Calculated properties

Formula & Case & Theory & Average zinc–host bond length in the first atomic layer of the surface [Å] & avg. Zn-host bond length (Zn in atomic layer 2) [Å] & Average Zn–host bond length for Zn in the third atomic layer [Å] & ⟨d(Zn–host)⟩, layer 4 [Å] & Mean distance from zinc in the sixth atomic layer to its bonded host neighbours [Å] \\
\hline
clean (110) face of GaSb & neutral Zn atom on Ga's site, in-plane supercell area 1.58 nm² & r²SCAN+rVV10 & 2.59 & 2.65 & 2.62 & 2.61 & 2.60 \\